First-principles data

[PBEsol] tetragonal NbPd3Zn2 in P4/mmm, tetragonal, Ta at the Nb position, 1 of 4 replaced: substitution energy = 0.01 eV
[MACE-MPA-0+D3(BJ) (machine-learned potential)] monoclinic In8SeS7 in Pm, monoclinic, Cl at the S position (site 4 of 7), 1 of 14 replaced: substitution energy = -0.54 eV
[PBEsol] Cs2Al2As2O9 in P-1, P substituting for As, 1 in 8: substitution energy = -3.94 eV
[r2SCAN] hexagonal Hf5GaSb3 in P63/mcm, hexagonal, Bi at the Sb position, 1 of 12 replaced: substitution energy = 0.99 eV